Relaxed structures from a DFT study of HCHO adsorbed on Ru(0001) precovered with 2.9 PF3 per nm²

They can include metastable forms and reference structures, such as a clean host or a free molecule. Learned potentials proposed many of the starting structures, and made any amorphous part.

A slab (CF9H2OP3Ru64), relaxed in rev-vdW-DF2 with the first 32 atoms held:
80
Lattice="10.8425 0 0 -5.4212 9.3898 0 0 0 22.5" pbc="T T F"
Ru 0 1.565 6
Ru 2.711 1.565 6
Ru 5.421 1.565 6
Ru 8.132 1.565 6
Ru -1.355 3.912 6
Ru 1.355 3.912 6
Ru 4.066 3.912 6
Ru 6.777 3.912 6
Ru -2.711 6.26 6
Ru 0 6.26 6
Ru 2.711 6.26 6
Ru 5.421 6.26 6
Ru -4.066 8.607 6
Ru -1.355 8.607 6
Ru 1.355 8.607 6
Ru 4.066 8.607 6
Ru 1.355 0.783 8.138
Ru 4.066 0.783 8.138
Ru 6.777 0.783 8.138
Ru 9.487 0.783 8.138
Ru 0 3.13 8.138
Ru 2.711 3.13 8.138
Ru 5.421 3.13 8.138
Ru 8.132 3.13 8.138
Ru -1.355 5.477 8.138
Ru 1.355 5.477 8.138
Ru 4.066 5.477 8.138
Ru 6.777 5.477 8.138
Ru -2.711 7.825 8.138
Ru 0 7.825 8.138
Ru 2.711 7.825 8.138
Ru 5.421 7.825 8.138
Ru 0.012 1.557 10.266
Ru 2.72 1.553 10.27
Ru 5.42 1.553 10.262
Ru 8.138 1.572 10.267
Ru -1.346 3.909 10.268
Ru 1.358 3.911 10.261
Ru 4.073 3.912 10.265
Ru 6.782 3.908 10.268
Ru 0.014 6.248 10.261
Ru 2.718 6.249 10.258
Ru 5.425 6.249 10.261
Ru -2.703 6.262 10.256
Ru -4.053 8.604 10.269
Ru -1.358 8.605 10.267
Ru 1.36 8.611 10.273
Ru 4.069 8.609 10.27
Ru 1.362 0.77 12.324
Ru 4.065 0.773 12.324
Ru 0.01 3.136 12.32
Ru 5.418 3.136 12.318
Ru -1.363 5.463 12.323
Ru 1.354 5.464 12.319
Ru 4.076 5.463 12.323
Ru 6.79 5.466 12.323
Ru -2.707 7.825 12.329
Ru 2.713 7.765 12.306
Ru 6.818 0.786 12.36
Ru 9.449 0.785 12.359
Ru 2.712 3.123 12.444
Ru 8.136 3.175 12.382
Ru -0.002 7.808 12.432
Ru 5.428 7.809 12.44
O 8.123 0.902 14.036
C 8.123 2.279 14.334
P 2.738 3.134 14.644
P 0.017 7.825 14.638
P 5.482 7.758 14.646
H 7.211 2.569 14.882
H 9.036 2.564 14.885
F 4.121 3.156 15.422
F 2.047 4.311 15.448
F -0.751 6.703 15.447
F 4.491 6.809 15.436
F -4.033 7.319 15.392
F 1.394 7.724 15.408
F -0.562 9.07 15.429
F 2.083 1.938 15.451
F 5.214 9.07 15.483

A slab (CF9H2OP3Ru64), relaxed in rev-vdW-DF2 with the first 32 atoms held:
80
Lattice="10.8425 0 0 -5.4212 9.3898 0 0 0 22.5" pbc="T T F"
Ru 0 1.565 6
Ru 2.711 1.565 6
Ru 5.421 1.565 6
Ru 8.132 1.565 6
Ru -1.355 3.912 6
Ru 1.355 3.912 6
Ru 4.066 3.912 6
Ru 6.777 3.912 6
Ru -2.711 6.26 6
Ru 0 6.26 6
Ru 2.711 6.26 6
Ru 5.421 6.26 6
Ru -4.066 8.607 6
Ru -1.355 8.607 6
Ru 1.355 8.607 6
Ru 4.066 8.607 6
Ru 1.355 0.783 8.138
Ru 4.066 0.783 8.138
Ru 6.777 0.783 8.138
Ru 9.487 0.783 8.138
Ru 0 3.13 8.138
Ru 2.711 3.13 8.138
Ru 5.421 3.13 8.138
Ru 8.132 3.13 8.138
Ru -1.355 5.477 8.138
Ru 1.355 5.477 8.138
Ru 4.066 5.477 8.138
Ru 6.777 5.477 8.138
Ru -2.711 7.825 8.138
Ru 0 7.825 8.138
Ru 2.711 7.825 8.138
Ru 5.421 7.825 8.138
Ru -0.002 1.556 10.267
Ru 2.726 1.551 10.271
Ru 5.428 1.557 10.261
Ru 8.133 1.563 10.251
Ru -1.341 3.914 10.274
Ru 1.354 3.906 10.273
Ru 4.061 3.915 10.252
Ru 6.783 3.916 10.262
Ru -2.702 6.248 10.272
Ru 5.435 6.243 10.27
Ru -0.01 6.264 10.251
Ru 2.73 6.253 10.262
Ru -4.069 8.609 10.264
Ru -1.341 8.608 10.271
Ru 1.361 8.594 10.275
Ru 4.072 8.601 10.271
Ru 4.087 0.773 12.326
Ru 6.777 0.753 12.321
Ru 2.746 3.133 12.304
Ru 8.135 3.147 12.314
Ru -1.356 5.455 12.325
Ru 4.088 5.502 12.323
Ru 6.787 5.472 12.329
Ru 0.012 7.839 12.329
Ru 2.72 7.838 12.326
Ru 5.407 7.784 12.319
Ru 1.351 0.833 12.362
Ru 9.448 0.766 12.38
Ru 0.015 3.094 12.359
Ru 5.426 3.131 12.442
Ru 1.365 5.489 12.435
Ru -2.707 7.824 12.435
O 0.564 1.899 14.042
C -0.641 1.227 14.329
P 5.489 3.088 14.641
P 1.345 5.425 14.636
P -2.664 7.752 14.637
H 10.391 0.291 14.88
H 9.499 1.885 14.868
F 4.519 2.128 15.444
F 6.829 2.671 15.385
F 2.166 4.3 15.389
F -0.017 5.225 15.421
F -2.981 6.396 15.395
F -1.327 8.102 15.412
F 5.212 4.403 15.475
F 1.877 6.657 15.474
F -3.627 8.674 15.493

A slab (CF9H2OP3Ru64), relaxed in rev-vdW-DF2 with the first 32 atoms held:
80
Lattice="10.8425 0 0 -5.4212 9.3898 0 0 0 22.5" pbc="T T F"
Ru 0 1.565 6
Ru 2.711 1.565 6
Ru 5.421 1.565 6
Ru 8.132 1.565 6
Ru -1.355 3.912 6
Ru 1.355 3.912 6
Ru 4.066 3.912 6
Ru 6.777 3.912 6
Ru -2.711 6.26 6
Ru 0 6.26 6
Ru 2.711 6.26 6
Ru 5.421 6.26 6
Ru -4.066 8.607 6
Ru -1.355 8.607 6
Ru 1.355 8.607 6
Ru 4.066 8.607 6
Ru 1.355 0.783 8.138
Ru 4.066 0.783 8.138
Ru 6.777 0.783 8.138
Ru 9.487 0.783 8.138
Ru 0 3.13 8.138
Ru 2.711 3.13 8.138
Ru 5.421 3.13 8.138
Ru 8.132 3.13 8.138
Ru -1.355 5.477 8.138
Ru 1.355 5.477 8.138
Ru 4.066 5.477 8.138
Ru 6.777 5.477 8.138
Ru -2.711 7.825 8.138
Ru 0 7.825 8.138
Ru 2.711 7.825 8.138
Ru 5.421 7.825 8.138
Ru 1.352 3.919 10.24
Ru 4.059 8.607 10.249
Ru 0.01 1.564 10.284
Ru 2.718 1.554 10.268
Ru 5.415 1.572 10.25
Ru 8.142 1.558 10.271
Ru -1.341 3.914 10.272
Ru 4.084 3.908 10.271
Ru 6.778 3.899 10.275
Ru 5.432 6.25 10.261
Ru -2.71 6.263 10.255
Ru 0.003 6.254 10.286
Ru 2.727 6.253 10.279
Ru -4.051 8.601 10.262
Ru -1.344 8.609 10.273
Ru 1.369 8.593 10.262
Ru 1.373 0.773 12.322
Ru 4.06 0.769 12.327
Ru 9.5 0.753 12.314
Ru 5.428 3.139 12.328
Ru 1.381 5.517 12.321
Ru 4.096 5.47 12.325
Ru 6.761 5.465 12.315
Ru -2.685 7.83 12.32
Ru -0.007 7.829 12.321
Ru 2.705 7.798 12.321
Ru 6.771 0.759 12.438
Ru -0.029 3.075 12.385
Ru 2.711 3.133 12.43
Ru 8.15 3.137 12.361
Ru -1.341 5.508 12.371
Ru 5.424 7.825 12.438
C -1.287 3.465 14.132
H 8.365 3.322 14.205
O -0.921 4.759 14.219
P 6.784 0.689 14.634
P 2.798 3.136 14.632
P 5.467 7.813 14.638
H -0.902 2.817 14.94
F 8.178 0.755 15.401
F 3.025 1.774 15.409
F 3.913 3.981 15.377
F 6.502 6.895 15.409
F 0.77 8.839 15.417
F -5.072 9.153 15.431
F 6.067 1.82 15.482
F 1.574 3.643 15.499
F 4.182 7.386 15.458

A slab (CF9H2OP3Ru64), relaxed in rev-vdW-DF2 with the first 32 atoms held:
80
Lattice="10.8425 0 0 -5.4212 9.3898 0 0 0 22.5" pbc="T T F"
Ru 0 1.565 6
Ru 2.711 1.565 6
Ru 5.421 1.565 6
Ru 8.132 1.565 6
Ru -1.355 3.912 6
Ru 1.355 3.912 6
Ru 4.066 3.912 6
Ru 6.777 3.912 6
Ru -2.711 6.26 6
Ru 0 6.26 6
Ru 2.711 6.26 6
Ru 5.421 6.26 6
Ru -4.066 8.607 6
Ru -1.355 8.607 6
Ru 1.355 8.607 6
Ru 4.066 8.607 6
Ru 1.355 0.783 8.138
Ru 4.066 0.783 8.138
Ru 6.777 0.783 8.138
Ru 9.487 0.783 8.138
Ru 0 3.13 8.138
Ru 2.711 3.13 8.138
Ru 5.421 3.13 8.138
Ru 8.132 3.13 8.138
Ru -1.355 5.477 8.138
Ru 1.355 5.477 8.138
Ru 4.066 5.477 8.138
Ru 6.777 5.477 8.138
Ru -2.711 7.825 8.138
Ru 0 7.825 8.138
Ru 2.711 7.825 8.138
Ru 5.421 7.825 8.138
Ru 4.065 8.6 10.244
Ru -0.003 1.56 10.269
Ru 2.719 1.555 10.287
Ru 5.422 1.572 10.259
Ru 8.146 1.565 10.258
Ru -1.348 3.903 10.27
Ru 1.357 3.924 10.265
Ru 4.076 3.905 10.264
Ru 6.778 3.919 10.257
Ru -2.711 6.261 10.264
Ru 0.014 6.258 10.268
Ru 2.714 6.26 10.266
Ru 5.441 6.253 10.263
Ru -4.058 8.606 10.282
Ru -1.343 8.601 10.261
Ru 1.362 8.598 10.264
Ru 4.064 0.774 12.327
Ru 2.746 3.141 12.308
Ru 5.435 3.137 12.322
Ru 8.102 3.149 12.316
Ru 1.361 5.5 12.326
Ru 6.782 5.476 12.327
Ru 0.006 7.822 12.327
Ru 2.704 7.823 12.318
Ru 5.436 7.813 12.315
Ru -2.711 7.855 12.327
Ru 1.371 0.811 12.365
Ru 6.766 0.787 12.429
Ru 9.486 0.758 12.379
Ru 0.051 3.108 12.363
Ru -1.356 5.476 12.434
Ru 4.077 5.486 12.438
O 0.61 1.88 14.034
C -0.577 1.184 14.331
P 6.683 0.747 14.63
P 4.088 5.526 14.64
P -1.399 5.577 14.636
H 10.479 0.241 14.863
H 9.574 1.826 14.897
F 5.304 0.532 15.378
F 2.739 5.323 15.443
F -2.694 6.099 15.388
F -0.351 6.478 15.41
F 4.575 6.829 15.404
F 2.093 9.058 15.442
F 7.155 2.014 15.46
F -1.199 4.264 15.501
F 4.96 4.487 15.456

A slab (CF9H2OP3Ru64), relaxed in rev-vdW-DF2 with the first 32 atoms held:
80
Lattice="10.8425 0 0 -5.4212 9.3898 0 0 0 22.5" pbc="T T F"
Ru 0 1.565 6
Ru 2.711 1.565 6
Ru 5.421 1.565 6
Ru 8.132 1.565 6
Ru -1.355 3.912 6
Ru 1.355 3.912 6
Ru 4.066 3.912 6
Ru 6.777 3.912 6
Ru -2.711 6.26 6
Ru 0 6.26 6
Ru 2.711 6.26 6
Ru 5.421 6.26 6
Ru -4.066 8.607 6
Ru -1.355 8.607 6
Ru 1.355 8.607 6
Ru 4.066 8.607 6
Ru 1.355 0.783 8.138
Ru 4.066 0.783 8.138
Ru 6.777 0.783 8.138
Ru 9.487 0.783 8.138
Ru 0 3.13 8.138
Ru 2.711 3.13 8.138
Ru 5.421 3.13 8.138
Ru 8.132 3.13 8.138
Ru -1.355 5.477 8.138
Ru 1.355 5.477 8.138
Ru 4.066 5.477 8.138
Ru 6.777 5.477 8.138
Ru -2.711 7.825 8.138
Ru 0 7.825 8.138
Ru 2.711 7.825 8.138
Ru 5.421 7.825 8.138
Ru -0.002 6.265 10.247
Ru 0.014 1.557 10.268
Ru 2.709 1.565 10.264
Ru 5.437 1.563 10.262
Ru 8.129 1.556 10.259
Ru -1.344 3.913 10.271
Ru 1.364 3.902 10.263
Ru 4.069 3.903 10.258
Ru 6.781 3.903 10.283
Ru -2.696 6.26 10.275
Ru 2.727 6.258 10.266
Ru 5.424 6.253 10.28
Ru -4.059 8.612 10.252
Ru -1.353 8.596 10.271
Ru 1.364 8.602 10.264
Ru 4.078 8.593 10.264
Ru 1.359 0.784 12.322
Ru 6.778 0.774 12.32
Ru 0.023 3.114 12.32
Ru 2.707 3.129 12.326
Ru 5.428 3.132 12.324
Ru 8.121 3.098 12.314
Ru 4.076 5.469 12.329
Ru 2.733 7.812 12.324
Ru 5.409 7.819 12.321
Ru 0.033 7.85 12.317
Ru 4.078 0.806 12.43
Ru 9.487 0.775 12.434
Ru -1.389 5.416 12.384
Ru 1.353 5.474 12.423
Ru 6.782 5.464 12.364
Ru -2.705 7.824 12.368
C -2.648 5.784 14.134
H 7.011 5.605 14.218
O -2.307 7.088 14.228
P 9.397 0.81 14.634
P 4.128 0.908 14.637
P 1.354 5.412 14.624
H -2.243 5.142 14.938
F 8.831 2.095 15.381
F 4.523 2.269 15.351
F 0.684 4.187 15.382
F 2.725 5.401 15.418
F 3.108 9.129 15.416
F -0.311 9.362 15.447
F 2.823 0.617 15.475
F -0.126 0.658 15.491
F 0.651 6.556 15.459
